Calculated properties

Within LDA, tetragonal AgInSe2(110) surface (8.6 Å film) is found to have an electron affinity (EA) of 4.76 eV.
Within r2SCAN+D3(BJ)-ATM+SOC, a sheet of Mo4S5Se2Te (space group Pm) (1 layer) (remark: doubtful) is found to have an electron affinity (EA) of 3.87 eV.